First-principles data

When the reaction CHCO* → CHC* + O* on Rh(100) is calculated with rev-vdW-DF2, the carbon-oxygen distance in the activated complex (bond being broken) is 1.85 Å, the magnitude of the TS imaginary frequency with the slab atoms held fixed is 520 cm-1, the transition-state net Bader charge of the adsorbate is -0.92 e and the ZPVE correction to the forward barrier height is -0.05 eV. We ran TASK on r²SCAN geometries on Be-doped InAlP₂ (P-4m2, 1.4×10²¹ cm⁻³, 12.5% of Al sites substituted) (periodically doped ordered alloy, neutral impurities, r2SCAN cell parameters from before doping, excluding SOC) (remark: not checked against measurements) and found that its valence band maximum relative to the Fermi level is 0.301 eV and its EC − EF is 2.866 eV. We ran r²SCAN on HSE06 geometries on La on Hf's site next to a vacancy of O in HfZrO4 (space group Pc) (polar orthorhombic phase, Hf and Zr in alternate (001) planes, charge -2, spin 1/2, on the O site with 2 Hf and 1 Zr at a mean 2.11 Å, about C1 symmetry, nucleus: Zr with 7 O at 2.04 to 2.33 Å, 6.19 Å from the atom with the most spin) and found that its Voronoi spin population of the atom is 0.096 electrons. We ran HISS on N on O's site near the interface of amorphous Al2O3 on amorphous InGa3Zn2O8 (0.2 Å into the amorphous InGa3Zn2O8 from interface 1, at a site bonded to 1 Al + 1 Ga + 1 Zn) (remark: one site in one model; a metastable level in HSE06; the glass itself may hold the carrier; includes a wider rearrangement of the stack; not converged with the cell's size; the same calculation in HSE06 missed its lab check) and found that its trap energy ET − EV for the +2/+1 transition, with respect to the a-InGa₃Zn₂O₈ valence band is 3.01 eV. We ran HSE06 ΔSCF on an O atom (bonded to 1 Si at 1.65 Å, 1 Hf at 2.08 Å and 1 Zr at 2.31 Å; 3.2 Å from the defect's centre; 0.9 Å into the orthorhombic Hf0.5Zr0.5O2 from the interface) at an O vacancy (charge +2; 1.9 Å into the amorphous SiO2 from the interface) in a stack of orthorhombic Hf₀.₅Zr₀.₅O₂(100) film on an amorphous SiO₂ substrate (remark: atoms' shifts narrowly missed their lab check; one small model of the interface; the alloy is an ordered stand-in; includes a wider rearrangement of the stack; atoms move off their sites; the defect has rebonded away from its first site) and found that its O 1s BE shift with respect to the mean line of pristine o-Hf₀.₅Zr₀.₅O₂ is 1.53 eV. When Mn on In's site at the P core of the Lomer edge dislocation in InP (space group F-43m) (Burgers vector 1/2⟨110⟩, line along ⟨110⟩, glide plane (001), core structure: 5/7 ring, one defect per 16.7 Å of line) is calculated with dielectric-dependent r²SCAN hybrid on r²SCAN geometries (remark: the same calculation in r2SCAN missed its lab check in Si; includes the potential of a charged line, which depends on the cell; the crystal between the cell's cores is strongly sheared), the defect–dislocation binding energy for q = -1, positive for attraction is 0.50 eV. When N interstitial near the SiO₂/Si₃N₄ interface (depth of 1.7 Å in amorphous SiO₂ from interface 1, 3 Si neighbor(s) in charge state +1, 2 Si neighbor(s) in charge state -3) is calculated with TASK (remark: one site in one model; one charge is only metastable; includes a wider rearrangement of the stack; the defect moves or rebonds away from this site; not converged with the cell's size; the same calculation in HSE06 missed its lab check), the trap energy ET − EV for the +1/0 transition, with respect to the a-Si₃N₄ valence band is -0.66 eV. When the reaction Al-O + HBr → Al-Br + H-O of one molecule with one Al-O bond in glassy Al₃O₃N (O bound to 3 Al is displaced from Al with 2 O and 2 N ligands, at a single representative 1.79 Å bond forming Al–O–Al angles of 119° and 139°) is calculated with r²SCAN+rVV10 (remark: a learned potential made the glass), the computed Γ-point band gap of the cell before the molecule is introduced is 3.76 eV. When the reaction Si2Cl6* → 2 SiCl3* on Co/Si-terminated CoSi(100) precovered with 1.3 iPr-amd per nm² (1.56 nm² cell, iPr-amd: N,N'-diisopropylacetamidinate) is calculated with harmonic transition-state theory on RPBE//rev-vdW-DF2 (remark: only an estimate, as no saddle converged; may be too fast, as any rise to the separated fragments isn't counted; the reactant is unbound in this method, so this means little), the log10 of the rate constant of the forward reaction in s⁻¹ at 200 °C is -0.3, the log10 of the rate constant of the forward reaction in s⁻¹ at 300 °C is 2.0 and the log10 of the rate constant of the forward reaction in s⁻¹ at 400 °C is 3.5. We ran HSE06 ΔSCF on r²SCAN+rVV10 geometries on an N atom (bonded to 2 C and Sn, and to Hf of the surface; one of 2 alike) of intact adsorbed Sn(NMe2)4 on hydroxylated monoclinic HfO2(-111), with 2.3 terminal OH and 2.3 bridging OH per nm² (coverage 0.76 per nm²) (remark: not checked against measurements; at best metastable, as a reacted form is lower) and found that its N 1s core-electron binding energy shift (ΔCEBE) relative to N attached to 2 C and one Sn in gaseous Sn(N(CH3)2)4 is -0.14 eV. We ran r²SCAN+rVV10 on single Sc adatom on a free-standing pristine GaSe monolayer (at the saddle point for penetration through the sheet) and found that its distance of the atom from the monolayer mid-plane is 0.11 Å, its net atomic charge of Sc from Bader analysis is 1.33 e, its μ_Sc (Hirshfeld) is 0.51 Bohr magnetons, its net magnetic moment (spin) is 1 Bohr magnetons, its nearest-neighbor Sc–Se distance is 2.51 Å and its nearest-neighbor Sc–Ga distance is 2.75 Å. When the gas-phase ligand exchange GaF3 + Si(CH3)3(N(CH3)2) → Ga(N(CH3)2)F2 + SiF(CH3)3 is calculated with ωB97M-V//ωB97X-D3(BJ), the κ_Eckart (highest TS, 100 °C) is 1, the κ_Eckart (highest TS, 200 °C) is 1, the κ_Eckart (highest TS, 300 °C) is 1 and the κ_Eckart (highest TS, 400 °C) is 1. When a pair made of a Zn atom occupying a Ga lattice site and a vacant Ga site in wurtzite GaN (space group P6₃mc) (charge -1, spin 3/2, about C1 symmetry, nucleus: N with 2 Ga at 1.90 Å and 1 Zn at 1.97 Å, with the most spin) is calculated with r²SCAN on HSE06 geometries (remark: in a test radical the isotropic part was over 25% off the all-electron value), the isotropic ¹⁴N hfcc is 20.1 MHz and the ¹⁴N dipolar HFCC A_dip (A∥ = A_iso + 2A_dip) is 12.2 MHz. We ran r²SCAN+rVV10 on r²SCAN geometries on brittle cleavage parallel to the (111) crystallographic plane of TiO₂ (space group P4₂/mnm) (rutile-type, corrugated fracture surface, 0.24 Å interlock between the two sides, O-terminated both sides) (remark: not checked against measurements; may depend on the slab's thickness; the clean faces are a reconstruction, which may need heat to form) and found that its relaxed W_sep (1×1 cell, total for the two surfaces) is 3.05 J/m^2. When the P_Si–H complex near the interface between SiO₂ and the polar faces of 4H-SiC (0.8 Å from the SiO₂/4H-SiC(0001) Si-face interface (interface 1), on the 4H-SiC side) is calculated with DFT (r2SCAN) (remark: one site in one model; the same calculation in HSE06 missed its lab check), the thermodynamic transition level ε(+2/+1) relative to the 4H-SiC valence band maximum is 0.42 eV. We ran DD-RSH-CAM on a Co atom occupying an Al lattice site in ordered In₀.₂₅Al₀.₇₅P (space group P4̄3m) (ordered alloy) and found that its Co–P nearest-neighbour bond length for charge +1 is 2.43 Å, its Co displacement from the ideal lattice site, charge state +1 is 0.00 Å, its Co–P nearest-neighbour bond length for charge 0 is 2.41 Å, its Co displacement from the ideal lattice site, charge state 0 is 0.04 Å, its Co–P nearest-neighbour bond length for charge -1 is 2.43 Å and its Co displacement from the ideal lattice site, charge state -1 is 0.00 Å.